Calculated properties

Q: What does vdW-DF-C09 give for Cd2 Cl6 Mg1 (P-31m, #162) (remark: doubtful)?
A: The hole mass (harmonic mean over directions) is 1.696 m_e.

Q: What does PBEsol+U give for ordered Mo0.5W0.5O3 (P4mm, #99) (remark: doubtful)?
A: The hole mass (harmonic mean over directions) is 1.661 m_e.

Q: What does PBE+D3 give for a two-dimensional (2D) nanosheet of Bi1 Sb1 Se1 Te2 (P21/m, #11) (2 monolayers)?
A: The hole mass (harmonic mean over directions) is 0.413 m_e.

Q: What does mBJ give for Al4 Ga1 In1 N6 (Pm, #6) (remark: doubtful)?
A: The hole mass (harmonic mean over directions) is 0.985 m_e.

Task: estimate the r²SCAN result for Al1 Ga3 N3 P1 (Cm, #8) (remark: doubtful).
Answer: hole mass (harmonic mean over directions) 0.380 m_e

Task: estimate the LDA result for In1 O3 Sc1 (R-3, #148).
Answer: hole mass (harmonic mean over directions) 1.758 m_e

Q: What does LAK give for Hf1 In2 O7 Si1 (Cm, #8) (remark: doubtful)?
A: The hole mass (harmonic mean over directions) is 3.073 m_e.

Q: What does PBE+D3(BJ) give for a two-dimensional (2D) nanosheet of Br3 Y1 (C2/m, #12) (2 monolayers)?
A: The hole mass (harmonic mean over directions) is 1.760 m_e.

Q: What does GLLB-SC give for ordered MgSn0.5Ge0.5N2 (Pc, #7)?
A: The hole mass (harmonic mean over directions) is 0.665 m_e.

Task: estimate the GGA-PBEsol result for SnGe5C6 (P31m).
Answer: hole mass (harmonic mean over directions) 0.439 m_e, shear modulus (Hill average) 138.9 GPa, Young's modulus (Hill average) 329.9 GPa, highest zone-centre vibration of the computed cell 749.9 cm⁻¹, energy of mixing from SnC and GeC in the P63mc structure 20.54 meV/atom and Poisson's ratio (Hill average) 0.187

Task: estimate the LDA result for Hf3 S5 Se1 (P31m, #157).
Answer: hole mass (harmonic mean over directions) 0.548 m_e

Task: estimate the GGA-PBE result for Zn12SeSTe10 (P1).
Answer: hole mass (harmonic mean over directions) 0.231 m_e

Q: What does GGA-PBE give for ordered CdSe0.8Te0.2 (I-4m2, #119)?
A: The hole mass (harmonic mean over directions) is 0.131 m_e, the shear modulus (Hill average) is 14.53 GPa, the Young's modulus (Hill average) is 39.17 GPa, the elastic constant C11 is 67.43 GPa and the elastic constant C12 is 25.04 GPa.

Q: What does PBE+D3 give for In3 S6 Sb3 Se1 Te2 (Cm, #8) (remark: doubtful: the gap is so narrow that the bands may be inverted)?
A: The hole mass (harmonic mean over directions) is 0.500 m_e.

Q: What does r²SCAN give for Cd3TeSSe (Cm)?
A: The hole mass (harmonic mean over directions) is 0.288 m_e and the energy of mixing from Cd3S2Se and Cd3Te2Se in the Cm structure is 11.44 meV/atom.

Q: What does GGA-PBE give for Ag6 K3 Nb1 P2 S12 (I222, #23)?
A: The hole mass (harmonic mean over directions) is 0.599 m_e and the energy of mixing from KAg2PS4 and KAg2NbS4 in the I-42m structure is 1.751 meV/atom.

Q: What does LDA give for ordered Ba0.75Sr0.25F2 (Pm-3m, #221)?
A: The hole mass (harmonic mean over directions) is 2.898 m_e, the shear modulus (Hill average) is 30.53 GPa, the Young's modulus (Hill average) is 81.15 GPa, the highest zone-centre vibration of the computed cell is 346.2 cm⁻¹, the Poisson's ratio (Hill average) is 0.329 and the longitudinal speed of sound in a polycrystal is 4.843 km/s.

Q: What does AM05 give for Cl1 I3 Tl2 Zn1 (P21, #4)?
A: The hole mass (harmonic mean over directions) is 0.756 m_e, the shear modulus (Hill average) is 3.39 GPa, the Young's modulus (Hill average) is 9.31 GPa, the highest zone-centre vibration of the computed cell is 290.5 cm⁻¹, the Poisson's ratio (Hill average) is 0.373 and the longitudinal speed of sound in a polycrystal is 1.683 km/s.

Task: estimate the GGA-PBEsol result for Cd5 S2 Se4 Zn1 (R3, #146).
Answer: hole mass (harmonic mean over directions) 0.211 m_e and energy of mixing from Cd3SSe2 and Zn3SSe2 in the R3 structure 1.187 meV/atom

Task: estimate the GGA-PBEsol result for ordered Mg2Sn0.5Si0.5O4 (F-43m, #216) (remark: doubtful).
Answer: hole mass (harmonic mean over directions) 3.466 m_e

Q: What does LDA give for NaH3SeO5 (Cc) (remark: doubtful)?
A: The hole mass (harmonic mean over directions) is 6.202 m_e.

Task: estimate the r²SCAN+rVV10 result for Cl4 Mn1 Zn1 (C2/m, #12).
Answer: hole mass (harmonic mean over directions) 1.495 m_e and largest spin moment on one atom 4.458 μB

Task: estimate the PBE+D3(BJ) result for GaAlSbAs (Pm) (remark: doubtful: the gap is so narrow that the bands may be inverted).
Answer: hole mass (harmonic mean over directions) 0.141 m_e

Q: What does WC give for ordered Mg0.2Zn0.8Te (R3m, #160)?
A: The hole mass (harmonic mean over directions) is 0.226 m_e.

Q: What does LDA give for ordered Sn0.5Ge0.5Se (P21/m, #11)?
A: The hole mass (harmonic mean over directions) is 0.228 m_e.

Q: What does LDA give for Mg4SnGeSi2N8 (P1) (remark: doubtful)?
A: The hole mass (harmonic mean over directions) is 2.485 m_e.

Q: What does PBE+D3(BJ) give for a two-dimensional (2D) nanosheet of In2 Mg1 Se4 (R-3m, #166) (2 monolayers)?
A: The hole mass (harmonic mean over directions) is 0.990 m_e.

Task: estimate the r²SCAN result for O4 Pb1 Sn2 (P42/mbc, #135).
Answer: hole mass (harmonic mean over directions) 0.977 m_e, shear modulus (Hill average) 17.01 GPa, Young's modulus (Hill average) 46.01 GPa, elastic constant C11 57.44 GPa, elastic constant C12 51.86 GPa and elastic constant C13 33.22 GPa

Task: estimate the RPBE result for Al2PAs (R3m).
Answer: hole mass (harmonic mean over directions) 0.293 m_e

Q: What does PBEsol+D3(BJ) give for a sheet of Sn2S3Se (Cm) (1 layer)?
A: The hole mass (harmonic mean over directions) is 0.452 m_e.

Q: What does GGA-PBE give for Ba4H3FCl4 (I-42m)?
A: The hole mass (harmonic mean over directions) is 1.532 m_e and the energy of mixing from BaFCl and BaHCl in the P4/nmm structure is 0.014 meV/atom.

Q: What does r²SCAN give for Sb1 Sc1 Se2 Te1 (R3m, #160)?
A: The hole mass (harmonic mean over directions) is 0.176 m_e.